Calculated properties

1. (601̄) SrBi₂O₄ surface in C2/m, outermost layer Bi, subsurface O (out of 4 O), half a layer of O, Bi, Sr, Bi, half a layer of O, 3 O (out of 4 O), Bi and Sr, from the bulk band edges: r²SCAN+rVV10 electron affinity 2.03 eV
2. SrCuInS₃ in P2₁/m, vanadium at the Cu position, in the growth that favours it most: r²SCAN with HSE06 band edges formation energy with Fermi level at valence band top (charge +4) 0.59 eV, formation energy with Fermi level at valence band top (charge +3) 0.20 eV, formation energy with Fermi level at valence band top (charge +2) 0.04 eV, formation energy with Fermi level at valence band top (charge +1) 0.96 eV, formation energy with Fermi level at valence band top (charge 0) 2.23 eV, formation energy with Fermi level at valence band top (charge -1) 3.69 eV
3. Ag2BeSnSe4 in I-4, Nd on Ag's site, site 2c at 0 0.5 0.25: r²SCAN+rVV10 with HSE06 band edges (remark: further charges may be stable; 4f levels left out) transition level above valence band (+2/+1) 1.03 eV, transition level below conduction band (+2/+1) 0.41 eV, transition level above valence band (+1/0) 1.05 eV, transition level below conduction band (+1/0) 0.38 eV
4. ilmenite-type magnesium metastannate, Li at the Mg position (Li_Mg): r²SCAN with HSE06 band edges emission width at 300 K (electron capture at charge 0) 0.66 eV
5. (001) Cu₂In₂O₅ surface in Pna2₁, outermost layer O, subsurface In, from the bulk band edges: r2SCAN electron affinity 4.43 eV
6. stannite silver zinc tin sulfide, interstitial H (Hᵢ), in the growth that favours it most: r²SCAN with HSE06 band edges formation energy with Fermi level in mid gap 1.07 eV
7. (111̄) monoclinic cerium niobate surface, outermost layer O, subsurface Nb, from the bulk band edges: r²SCAN+U ionization energy 5.60 eV
8. AgMoO2(PO4) in P21/c, Cr on Mo's site, site 4e at 0.14 0.1 0.89: r²SCAN with HSE06 band edges (remark: further charges may be stable) transition level above valence band (0/-1) 1.67 eV, transition level below conduction band (0/-1) 1.69 eV, transition level above valence band (-1/-2) 3.09 eV, transition level below conduction band (-1/-2) 0.27 eV
9. BaSrRu₂Si₂ in P4mm: r²SCAN+rVV10 nearest neighbours (Ru–Si) 2.36 Å, nearest neighbours (Sr–Ru) 3.23 Å, nearest neighbours (Ba–Ru) 3.41 Å
10. CdZnSe₂ in I4̄2d, native Se interstitial (Seᵢ), in the growth that favours it most: r²SCAN+rVV10 with HSE06 band edges formation energy with Fermi level in mid gap 1.86 eV
11. (101̄0) holmium diboride surface in P6/mmm, outermost layer half a layer of Ho, subsurface B: r2SCAN outer atoms move out from slab middle (Ho) -0.01 Å
12. SeO2 in P42/mbc, (110) surface, ending in half a plane of O over half a plane of Se, half a plane of O, half a plane of Se, 2 O, half a plane of O and Se, from the bulk band edges: HSE06 electron affinity 4.17 eV